Computed values

We ran WC on the (0 0 1) face of monoclinic MoRuNi [C2/m] (film 12.0 angstroms in thickness) and found that its density of states within about 0.2 eV of the Fermi energy is 1.110 states/eV per atom.